compound & symmetry & system & theory & softest optical mode frequency at q = 0 (negative if unstable) [cm^-1] \\
\hline
Sr$_{4}$SnTe$_{5}$ & I4/mmm & uniaxially strained by +1.5% along [001] & PBEsol & -52.06 \\
In$_{7}$PAs$_{6}$ & R3m & uniaxially strained by +2% along [11-20] & SevenNet-0+D3(BJ) (machine-learned potential) & 22.75 \\